Simulation summary

When In3AlP2Sb2 (space group Amm2) is calculated with r²SCAN, the hole eff. mass (directional harmonic avg.) is 0.276 m_e.

We ran MACE-MPA-0 (machine-learned potential) on Ag5NO4Se (space group P4/nmm) and found that its elastic stiffness coefficient c44 is 20.71 GPa, its Voigt-Reuss-Hill Poisson ratio ν_VRH is 0.363, its polycrystalline longitudinal elastic wave velocity v_l is 3.274 km s⁻¹, its speed of sound (shear waves, polycrystal) is 1.516 km s⁻¹ and its Debye temperature from elastic constants is 204.2 K.

When AuSi4 (space group Ccce) is calculated with optB88-vdW, the formation energy per atom is 0.39 eV per atom.

When CuN3 (space group I41/amd) (under 8 GPa pressure) is calculated with DSH, the theoretical band gap is 2.42 eV. Experiment gives CuN3 (I41/a) at ambient pressure a band gap of 4.17 eV.

We ran PBEsol on SbGaBr6 (space group R-3) and found that its theoretical min. direct gap is 1.642 eV.

When RhPdBi (space group P4/nmm) is calculated with SevenNet-l3i5 (machine-learned potential), the volume is 19.3 A^3/atom.

We ran LDA on fcc Pd and found that its near-Fermi-level density of states (DOS, window half-width ≈ 0.2 eV) is 2.148 states/eV per atom and its average Fermi velocity is 3.093 10⁵ m/s.

We ran HSE06 on TiPd6Ge6 (space group P6/mmm) and found that its theoretical band gap is 0.00 eV.

We ran TM on NbIr2Cu3Al2 (space group P3m1) (remark: doubtful: it includes the strain energy of another functional's geometry) and found that its formation energy per atom is -0.20 eV per atom.

When SrCuNiP2 (space group F222) (F222 order) is calculated with optPBE-vdW (remark: doubtful: it includes the strain energy of another functional's geometry), the energy per atom referenced to the I-4m2 atomic arrangement is -4.487 meV atom⁻¹.

We ran BEEF-vdW on GeSb2Te4 (space group R3m) (applied [1-100]–[0001] shear of +1.5%) and found that its ΔE vs. the undeformed cell is 0.177 meV atom⁻¹ and its stress in shear is 0.120 GPa.

When MgZrAu (space group P-62m) is calculated with LDA, the near-Fermi-level density of states (DOS, window half-width ≈ 0.2 eV) is 0.752 states/eV per atom.

When BeZnPb2As4 (space group Fmm2) is calculated with PBEsol, the volume is 24.7 A^3/atom.

We ran SevenNet-l3i5 (machine-learned potential) on Mn2IrCo2PtAl2 (space group Imma) (remark: without LO-TO splitting) and found that its top zone-centre optical mode is 338 cm-1.

We ran PET-OMAD-S+D3(BJ) (machine-learned potential) on ZrPt2S6 (space group C2/m) (remark: doubtful: it relaxed to a cell whose proportions differ from the given one's by over 8%) and found that its volume is 17.7 A^3/atom.

We ran LMBJ on S2As2O9 (space group P21/c) (under 1.5 GPa pressure) and found that its hole eff. mass (directional harmonic avg.) is 2.592 m_e.

When corundum-type In2S3 (under uniaxial strain of +1.5% in the [0001] direction) is calculated with HSE06, the electron effective mass m* is 0.11 m_e.

When Hf5Pd (space group Cmmm) is calculated with PBEsol, the volume is 20.0 A^3/atom.

When RhCo6Pt (space group P-6m2) is calculated with MACE-MPA-0 (machine-learned potential), the volume is 12.0 A^3/atom.

We ran PET-OMat-S (machine-learned potential) on NbW5Mo2 (space group P4/mmm) and found that its formation energy per atom is -0.03 eV per atom.

We ran PET-MAD-S 1.6 (machine-learned potential) on SrMgPd2Zn (space group I-4m2) and found that its elastic stiffness coefficient c44 is 26.96 GPa, its Voigt-Reuss-Hill Poisson ratio ν_VRH is 0.340, its polycrystalline longitudinal elastic wave velocity v_l is 3.927 km s⁻¹, its speed of sound (shear waves, polycrystal) is 1.932 km s⁻¹ and its Debye temperature from elastic constants is 235.1 K.

We ran r²SCAN on Ca2MnSbO6 (space group C2/m) (remark: not the ground state) and found that its hole eff. mass (directional harmonic avg.) is 1.419 m_e and its maximum site-projected spin moment is 3.434 μB.

When CdPb4Se5 (space group I4/mmm) is calculated with HSE06, the theoretical min. direct gap is 1.073 eV and the hole eff. mass (directional harmonic avg.) is 0.224 m_e.

When MnFe4Co4Ni (space group P4mm) (-3% uniaxial strain along [110]) is calculated with PBEsol+DMFT, the largest long-lived d-shell local moment in the paramagnetic state is 1.719 μB, the largest instantaneous d-shell moment m_inst is 2.343 μB and the quasiparticle mass enhancement is 2.821.